DFT results

1. Mg3PdPt2In3 (space group P-62m): r2SCAN meta-GGA magnitude of the Pd quadrupole coupling constant 85.3 MHz, highest nuclear quadrupole resonance frequency of palladium 25.6 MHz, EFG tensor eigenvalue V_zz for In 8.28 ×10²¹ V/m², (V_xx − V_yy)/V_zz at the In site 0.59, magnitude of the In quadrupole coupling constant 155 MHz, highest nuclear quadrupole resonance frequency of indium 25.0 MHz